First-principles data

At the r²SCAN level, Er replacing Si (Er(Si)) in zinc-blende GeSi (ordered model, q = -1, Er relaxed off-site) (remark: rough, as an atom is too loosely held to be harmonic) shows a stretching force constant between Er and Ge (the 3 nearest Ge among the neighbors of Er and of its starting site) of 6.2 eV/Å² and a stretching force constant between Er and Ge (the 4th nearest Ge among the neighbors of Er and of its starting site) of 4.7 eV/Å².